Computed values

compound; system; functional; remark; ¹⁷O quadrupole coupling constant (C_Q) [MHz]; EFG tensor asymmetry
reduced-density amorphous InGaZnO₄ (ρ = 5.24 g cm⁻³); "O atom (bonded to 1 In, 1 Ga and 1 Zn; 3.82 Å from the defect) at interstitial H (charge +1; as a hydroxyl; nearest metals Zn at 2.4 Å, In at 2.5 Å, In at 2.7 Å, In at 2.7 Å and Zn at 3.6 Å)"; r2SCAN meta-GGA; "such values missed their lab check; a learned potential made the glass"; 4.16; 0.29